formula  space group  system  theory  N(E) within ~0.2 eV of EF [states/eV per atom]
RuNiGe2  P2_1/m, no. 11  biaxially strained by +2.4% in the (001) plane, cell otherwise fixed  DFT-PBE  0.433
CuPb4P3  P-6m2, no. 187  pressurized to 1 GPa  DFT (LDA)  0.604